DFT results

Ni5Ag4 (I4/m) was studied in r2SCAN, where its density of states within about 0.2 eV of the Fermi energy equals 0.786 states/eV per atom, its spin polarization near the Fermi level equals -63.05 % and its largest local magnetic moment (spin contribution) equals 0.762 μB. Within PET-OMat-S (machine-learned potential), B2Al3P5 (No. 160) is found to have a cell volume per atom of 17.1 A^3/atom.